DFT (PBEsol) gives YIn3O6 (space group R3) a m_e* of 0.25 m_e.
r2SCAN+D3(BJ) gives Al2CS (space group R3m) (-3.6% biaxial strain in the (0001) plane) a m_e* of 0.32 m_e.
optB88-vdW predicts that InGaAlP3 (space group Imm2) has a m_e* of 0.14 m_e.
DFT (PBE) gives Sn4S5Se3 (space group Cm) (-0.5% biaxial strain in the (001) plane) a m_e* of 0.39 m_e.
RPBE predicts that LaYAl2O6 (space group I-42m) has a m_e* of 0.65 m_e.
WC gives YScInN3 (space group P3m1) a m_e* of 0.47 m_e.
DFT (PBEsol) gives HfZr2SnS8 (space group I-4) a m_e* of 0.50 m_e.
TPSS predicts that GeTiO3 (space group Pm-3m) has a m_e* of 0.28 m_e.
optB88-vdW gives MgFBr (space group P63/mmc) (+1.2% uniaxial strain along [1-100]) (remark: doubtful: the cell may not be fully relaxed) a m_e* of 0.38 m_e.
PBE+D3(BJ) gives HfPtS4 (space group P2/m) (-0.8% biaxial strain in the (001) plane) (remark: doubtful: the k-points may have missed a band edge, or a crossing of bands) a m_e* of 0.41 m_e.
DFT (PBEsol) predicts that Pb3Ge2Te5 (space group R-3m) (-1% biaxial strain in the (10-10) plane) (remark: doubtful) has a m_e* of 0.11 m_e.
DFT (PBEsol) predicts that W3MoO12 (space group P4/mmm) (remark: doubtful: the gap is so narrow that the bands may be inverted) has a m_e* of 0.21 m_e.
r2SCAN meta-GGA predicts that CuScSiO4 (space group I212121) (at 3 GPa) has a m_e* of 0.67 m_e.
r2SCAN meta-GGA predicts that In2AlAs3 (space group Pm) (+2.4% uniaxial strain along [100], other dimensions held) has a m_e* of 0.05 m_e.
DFT (PBE) gives a two-dimensional (2D) nanosheet of GeSb2Se2Te2 (-1.5% biaxial strain in its plane) a m_e* of 0.35 m_e.
LDA+U gives HfSi2GeO8 (space group P2/m) a m_e* of 0.59 m_e.